Co7Mn2Y3 in R-3m by r²SCAN => N_4d(EF) of Y in states/(eV·Y atom) 0.34, N_3d(EF) of Mn in states/(eV·Mn atom) 0.21, N_3d(EF) of Co in states/(eV·Co atom) 0.67